With r2SCAN with half a core hole, we obtain for an O atom (neighbours Ga at 1.95 Å (which has 4 O), Ga at 1.95 Å (4 O), In at 2.25 Å (5 O), Zn at 2.32 Å (4 O); 1.58 Å from the defect) at an O vacancy (charge +2; the missing O was bonded to 1 In, 1 Ga and 1 Zn; nearest metals Ga at 1.9 Å, Zn at 2.1 Å, In at 3.0 Å, In at 3.1 Å and In at 3.4 Å) in amorphous InGaZnO_x (In/Ga/Zn molar ratio 1/2/1) (1 eV broadening, energy scale calibrated to ZnO's measured peak) (remark: such values missed their lab check; a learned potential made the glass; the structure isn't a minimum in HSE06; includes a lasting rearrangement of the glass) an onset of the O K-edge absorption (where the cross-section reaches 0.25 Mb) of 531.94 eV, a centroid of the O K-edge absorption (over 528 to 548 eV) of 538.42 eV, a peak energy of the O K-edge absorption (1st of 3 peaks) of 534.5 eV, a peak energy of the O K-edge absorption (2nd of 3 peaks) of 537.5 eV and a peak energy of the O K-edge absorption (3rd of 3 peaks) of 542.4 eV.
Calculations on one Co adatom at the A step of Rh(111), the step with a square microfacet with transition-state theory on RPBE with PBEsol's prefactor (remark: the same calculation in r2SCAN+rVV10 missed its lab check on barriers; the prefactor is assumed, and may be tenfold off) yield a rate per path of descending the step by exchange (25 °C) of 140000 s⁻¹, a rate per path of descending the step by exchange (100 °C) of 4.1e+06 s⁻¹, a rate per path of descending the step by exchange (250 °C) of 2e+08 s⁻¹ and a rate per path of descending the step by exchange (400 °C) of 1.7e+09 s⁻¹.
Calculations on a Sb atom (in C2H7NSSb; bonded to N and S, and to O of the surface) of the adsorbed product of the step O-Sb(NMe2)2* + H2S → O-Sb(NMe2)(SH)* + HNMe2 (earlier: Sb(NMe2)3 binds at O-H and loses NMe2 as HNMe2) on low-cristobalite SiO2 (101) facet terminated by single silanols at 4.9/nm² (coverage 0.61 per nm²) with r2SCAN+rVV10 (remark: the product may have lower forms) yield a bond length Sb-N of 2.07 Å, a bond length Sb-S of 2.44 Å, a bond length Sb-O (to the surface) of 1.97 Å and a height above the adsorbate-free surface's top heavy atom of 1.4 Å.
With BEEF-vdW on rescaled rev-vdW-DF2 geometries, we obtain for atomic Cl on the Mo/Si-terminated tetragonal MoSi2(110) surface (1.9 Cl atoms/nm², most stable site) (remark: the same calculation in rev-vdW-DF2 missed its lab check on pure metals) an adsorption energy (Cl taken from gaseous HCl minus ½ H2, negative if exothermic) of -1.32 eV.
With PBEsol ΔSCF on r2SCAN+rVV10 geometries, we obtain for a C atom (in C2H6Ga; bonded to 3 H and Ga; one of 2 alike) of reacted GaMe3 (split into C2H6Ga (on Si) and CH3 (on Si)) on clean silicon (111) surface with its 2×2 adatom–rest-atom reconstruction (coverage 0.65 per nm²) (remark: not checked against measurements; the real surface's full reconstruction is left out; other products may be lower) a core-level C 1s binding-energy shift (relative to C bonded to 3 H and Ga in gaseous GaMe3) of -0.94 eV.
Calculations on an O atom (bonded to 3 In and 1 Ga; 2.97 Å from the defect) at interstitial H (charge +1; as a hydroxyl; nearest metals Ga at 2.3 Å, Ga at 2.6 Å, In at 2.7 Å, Zn at 3.2 Å and In at 3.2 Å) in amorphous InGaZnO_x (In/Ga/Zn molar ratio 4/1/1) with r2SCAN (remark: such values missed their lab check; a learned potential made the glass) yield a quadrupole coupling C_Q of ¹⁷O of -2.83 MHz and a field-gradient asymmetry η of 0.55.
Calculations on Au in an interstitial position (Au_i) in tellurantimony (antimony(III) telluride) with r2SCAN+rVV10 yield a Bader charge of the Au atom (defect charge +1) of -0.18 e and a Bader charge of the Au atom (defect charge -1) of -0.41 e.
Calculations on the reaction MoF6* + SiCl3* → MoF5* + SiCl3F* on the Si-terminated Mo5Si3(110) surface with r2SCAN+rVV10//rev-vdW-DF2 (remark: the same calculation in rev-vdW-DF2 missed its lab check; further bonds break past the saddle) yield an activation barrier from the separately adsorbed reactants of 1.80 eV.
With LDA, we obtain for scandium-doped HfO2, monoclinic P21/c polymorph, 6.25% cation-site substitution, 1.56% of O sites vacant as compensation (clamped to the polar phase's (111) plane at 0% biaxial strain, in its own lowest orientation, one quasi-random Hf30Sc2O63 cell) (remark: not checked against measurements; the monoclinic phase is strongly distorted) an energy relative to the polar Pca21 film of 53.7 meV per formula unit.
Calculations on a Cl atom (bonded to 2 Cu of the surface) of the adsorbed product of the step SiH2Cl2 → SiH2Cl* + Cl* on bare Cu(110) (coverage 0.93 per nm²) with PBEsol ΔSCF on r2SCAN+rVV10 geometries (remark: its lab check passed, but had no case like this; the product may have lower forms) yield a core-level Cl 2p3/2 binding energy (from the Fermi level, calibrated to one measured line) of 198.09 eV.
Calculations on polar Pca2₁ Hf0.75Zr0.25O2 containing Sc on 6.25% of cation sites together with compensating O-site vacancies on 1.56% of O sites (stress-free, one quasi-random Hf23Zr7Sc2O63 cell, uniform polarization reversal through the tetragonal structure) with r2SCAN (remark: not checked against measurements) yield a switching barrier of 57.6 meV per formula unit, an energy of the reversed state relative to the start, with the dopants left in place of 6.2 meV per formula unit and a spontaneous polarization (half the charge switched along c) of 48.7 μC/cm².
Calculations on interstitial Fe in beta-Si3N4 in P63/m (neutral, 2 unpaired electrons) with HSE06 (partly with r2SCAN force constants) + T-matrix (remark: not checked against measurements; leaves out scattering by the defect's spin or reorientation; this method makes the pure crystal's conductivity far too high) yield a lowest resonant phonon-scattering frequency (sharp or broad, from the scattering phase shifts) of 2.6 THz.
With PBEsol on HSE06 geometries, we obtain for a La substitutional on Hf (La_Hf) in polar orthorhombic hafnia in Pca2_1 (charge +2, spin 3/2, about C1 symmetry, nucleus: O with 1 O at 2.08 Å, 2 Hf at 2.09 to 2.11 Å and 1 La at 2.31 Å, 5.19 Å from the atom with the most spin) (remark: a lower, rearranged state exists; the ground state is unsure; the defect's images may have set the spin's place; the electron may be partly the host's own) an isotropic ¹⁷O hyperfine coupling a of -12.3 MHz, an axial ¹⁷O hyperfine coupling b (A∥ = a + 2b) of -23.1 MHz, a quadrupole coupling eQVzz/h of ¹⁷O of -6.61 MHz and a net spin on the atom (in its Voronoi cell) of 0.436 electrons.
Calculations on the aqueous-phase reaction of [Mn(NO3)(H2O)5]⁺ with NO3⁻ giving [Mn(NO3)2(H2O)4] + H2O (ligand, in any protonation state: nitrate) with PBE0-D3(BJ)/SMD//B3LYP-D4 with 12 explicit outer waters (remark: the same calculation in ωB97M-V/SMD missed its lab check; the method's mean absolute error on like measurements is 3.3 log units) yield a log10 of the binding constant at 25 °C of 2.7.
Calculations on vapor-phase SiF2 insertion into a bond of IrH(CO)4 producing Ir(SiHF2)(CO)4 with PW6B95-D3(BJ) on a saddle from the learned potential OrbMol-v2 (remark: not checked against measurements; DFT didn't confirm this saddle) yield a transition-state electronic energy relative to the separated reactants (singlet path) of 151.5 kJ/mol.
Calculations on an Ag–Si defect pair (Ag_Zn–Si_Zn) in wurtzite zinc(II) oxide (charge +2, spin 1/2, about C1 symmetry, nucleus: Zn with 4 O at 1.96 to 2.02 Å, 2.95 Å from the atom with the most spin) with r2SCAN on HSE06 geometries (remark: the isotropic part lacks core polarization) yield an isotropic ⁶⁷Zn hyperfine coupling a of -6.58 MHz and an axial ⁶⁷Zn hyperfine coupling b (A∥ = a + 2b) of -1.22 MHz.
With harmonic transition-state theory on rev-vdW-DF2, we obtain for the reaction Ir(CH2CCH2)(CO)3* → Ir(CO)3* + CH2CCH2* on Ir(111) precovered with 6.2 CH3C per nm² (1.61 nm² cell) (remark: this method missed its lab check on clean surfaces' barriers; an adsorbed state may be short-lived) a log10 of the forward rate constant in s⁻¹ (200 °C) of 9.4, a log10 of the forward rate constant in s⁻¹ (300 °C) of 10.0 and a log10 of the forward rate constant in s⁻¹ (400 °C) of 10.4.
Calculations on an O atom (neighbours In at 2.09 Å (which has 5 O), In at 2.21 Å (6 O), In at 2.27 Å (6 O), In at 2.28 Å (6 O)) in amorphous InGaZnO_x (In/Ga/Zn molar ratio 4/2/3) (defect-free, quenched sample 5, 1 eV broadening, energy scale calibrated to ZnO's measured peak) with r2SCAN with half a core hole (remark: such values missed their lab check; a learned potential made the glass) yield an onset of the O K-edge absorption (where the cross-section reaches 0.25 Mb) of 531.02 eV, a centroid of the O K-edge absorption (over 528 to 548 eV) of 538.57 eV, a peak energy of the O K-edge absorption (1st of 4 peaks) of 533.0 eV, a peak energy of the O K-edge absorption (2nd of 4 peaks) of 537.7 eV, a peak energy of the O K-edge absorption (3rd of 4 peaks) of 540.0 eV and a peak energy of the O K-edge absorption (4th of 4 peaks) of 545.1 eV.
With ωB97M-V/SMD//B3LYP-D4, we obtain for the aqueous cleavage of the Si-Si bond of SiH(OSiH3)(SiH3)-SiH3 (a cluster model of silicon's native oxide) by acid hydrolysis with H3O⁺ (3 further explicit waters, etchant at 1 mol/L, direct path with no adduct) (remark: this method missed its lab check; probably too high, as the hydronium must stay beside the bond) a Gibbs energy of the reactant complex relative to the separated reactants (25 °C) of 42.3 kJ/mol, a Gibbs energy of the transition state relative to the separated reactants (Si-O forms, Si-Si breaks and 2 H transfers, 25 °C) of 163.1 kJ/mol and a Gibbs energy of the product complex relative to the separated reactants (25 °C) of -51.8 kJ/mol.
Calculations on the Si adatom on the WSi2(101) surface terminated by Si atoms (bulk space group C11b) (ideal cut, lowest-energy termination) with r2SCAN (remark: not checked against measurements; this ideal face wouldn't be stable in equilibrium; may not be converged with the cell's size) yield an effective formation energy (against the bulk, stoichiometric crystal at 300 °C) of -0.49 eV.
Calculations on the product complex of the gas-phase ligand exchange Ir(hfac)(CO)2 + Al(CH3)3 → Ir(CH3)(CO)2 + Al(hfac)(CH3)2 (singlet; hfac: hexafluoroacetylacetonate) with ωB97M-V//ωB97X-D3(BJ) (remark: not checked against measurements) yield an enthalpy at 298 K relative to the separated reactants of -193.5 kJ/mol.
With HSE06, we obtain for (V_N + H) near the interface of polar-oriented GaN with overlying Si3N4 (1.2 Å into the amorphous Si3N4 from interface 1, the Ga face, (0001), of GaN against Si3N4) (remark: one site in one model; a metastable level; this method missed its lab check) a transition level above valence band of GaN (+1/0) of 1.82 eV.
Calculations on the etch step (*Ge)SiH(OH)2 + HCl(g) → *GeH + SiHCl(OH)2(g) (HCl breaking the last Si-Ge back bond) on H-terminated Ge(111) (one H per surface Ge atom) (1.25 nm² cell) with r2SCAN+rVV10 (remark: this method missed its lab check on barriers) yield an activation barrier (from the adsorbed state) of 1.15 eV, a transition-state energy (relative to the separated reactants) of 0.81 eV and a reverse barrier (from the adsorbed products) of 1.76 eV.
Calculations on the reaction SiMe3(NMe2) → SiMe3* + NMe2* (dissociative adsorption) on bare Ni(111) (0.83 nm² cell) with r2SCAN+rVV10 (remark: other bonds change too; the saddle covers only part of the step; the saddle may be that of another motion) yield a Bader charge of the reacting Ni atom at the transition state of 0.17 e, a Bader charge of the reacting Si atom at the transition state of 2.73 e and a Bader charge of the reacting N atom at the transition state of -1.39 e.
Calculations on the Ge-H bond cleavage of cluster GeH2(SiH3)-H (SiGe model) by acid hydrolysis, H3O⁺(aq) (3 further explicit waters, etchant at 1 mol/L, direct path with no adduct) with LC-ωPBE-D3(BJ)/SMD//B3LYP-D4 (remark: this method missed its lab check) yield a Gibbs energy of the reactant complex relative to the separated reactants (25 °C) of 32.3 kJ/mol, a Gibbs energy of the transition state relative to the separated reactants (Ge-O forms, Ge-H breaks and 2 H transfers, 25 °C) of 154.2 kJ/mol and a Gibbs energy of the product complex relative to the separated reactants (25 °C) of 34.8 kJ/mol.
With r2SCAN-D4/SMD//B3LYP-D4, we obtain for the SiF3(CH2NH2) + H2O reaction yielding CH3(NH2) + SiF3(OH) in water (undissociated molecules at 1 mol/L in pure water, no explicit solvent) (remark: checked against only a few measurements) a Gibbs energy of reaction at 25 °C of -109.8 kJ/mol.
With B3LYP-D4/C-PCM, we obtain for aqueous Si–N bond breaking in Si(OH)3–N(SiH3)2 (model cluster for silicon nitride) by HOAc (3 further explicit waters, etchant at 1 mol/L, associative path) (remark: this method missed its lab check; ωB97M-V's Si-N barriers are far below those from measured etch rates) a Gibbs energy rise at 25 °C (between the two points that set ωB97M-V's barrier) of 68.9 kJ/mol.
Calculations on the reaction O(surface) + 2 HBr(g) → 2 Br(surface) + H2O(g) on initially clean monoclinic WO3(001) with 0.9 O per nm² each replaced by 2 Br (1.08 nm² cell) with r2SCAN+rVV10 (remark: not checked against measurements) yield a mean reaction energy (from zero up to this coverage) of -0.55 eV.
Calculations on the recoil ejection of Cl from the surface of Si0.5Ge0.5 (100) (2×1) dimer-reconstructed surface, one H per dimer atom, partly Cl-substituted (0.8 Cl/nm² in place of H) (kick along the outward normal to the Cl atom, which has 1 Cl-Si bond to the surface and is outermost, 1.22 nm² cell at 0 K, one trajectory after a recoil of 4.978 eV) with r2SCAN molecular dynamics yield a kinetic energy of the Cl along the normal (at 10.2 fs) of 4.08 eV, a kinetic energy of the Cl along the normal (at 22.52 fs) of 2.81 eV, a kinetic energy of the Cl along the normal (at 35.72 fs) of 1.88 eV, a kinetic energy of the Cl along the normal (at 53.32 fs) of 1.14 eV and a kinetic energy of the Cl along the normal (at 77.52 fs) of 0.76 eV.
Calculations on Hf on Al's site next to Hf on Al's site in theta-Al2O3 in C2/m (charge +1, spin 1/2, on the Al site with 6 O at a mean 1.93 Å and the Al site with 6 O at a mean 1.93 Å, about Cs symmetry, nucleus: O with 1 Al at 1.74 Å and 2 Hf at 2.07 Å, 2.07 Å from the atom with the most spin) with HSE06 yield an isotropic ¹⁷O hyperfine coupling a of 2.79 MHz, an axial ¹⁷O hyperfine coupling b (A∥ = a + 2b) of -8.08 MHz, a quadrupole coupling eQVzz/h of ¹⁷O of -1.49 MHz, a field-gradient asymmetry η of 0.86, a net spin on the atom (in its Voronoi cell) of 0.084 electrons and a net p spin on the atom (in its PAW sphere) of 0.014 electrons.
Calculations on an O atom (bonded to 4 In; 2.93 Å from the defect) at an O vacancy holding one H (charge +1; as H on metal; the missing O was bonded to 3 In and 1 Ga; nearest metals Ga at 1.9 Å, In at 2.2 Å, In at 2.3 Å, In at 2.7 Å and Zn at 3.0 Å) in amorphous In-Ga-Zn oxide (In:Ga:Zn = 3:1:2) with LAK on r2SCAN geometries (remark: such values missed their lab check; a learned potential made the glass) yield a quadrupole coupling C_Q of ¹⁷O of -2.19 MHz.
With HSE06 (partly with r2SCAN force constants) + T-matrix and Boltzmann transport, we obtain for a Be substitutional on Sn (Be_Sn) in cassiterite (stannic oxide) (charge -2, Be relaxed off the site, no free-carrier scattering, 1e20 defects/cm³) (remark: the same calculation in r2SCAN missed its lab check on dopants that give free carriers; the defect's scattering is probably a little low) a mean phonon-defect scattering rate from the force-constant change alone (1.5 THz) of 7.7 ns⁻¹, a mean phonon-defect scattering rate from the force-constant change alone (2 THz) of 120 ns⁻¹, a mean phonon-defect scattering rate from the force-constant change alone (3 THz) of 120 ns⁻¹, a mean phonon-defect scattering rate from the force-constant change alone (4 THz) of 93 ns⁻¹, a mean phonon-defect scattering rate from the force-constant change alone (6 THz) of 130 ns⁻¹ and a mean phonon-defect scattering rate from the force-constant change alone (8 THz) of 100 ns⁻¹.